Computed values

According to r2SCAN+rVV10, rock-salt KH(100) covered by hexagonal PtSb(10-10) (remark: this method failed a lab check: work of separation) has a work of separation of 0.382 J/m². At the r2SCAN+rVV10 level, tetragonal ZnF$_2$(110) covered by cubic MgAg(110) (remark: this method failed a lab check: work of separation) shows a work of separation of 1.02 J/m².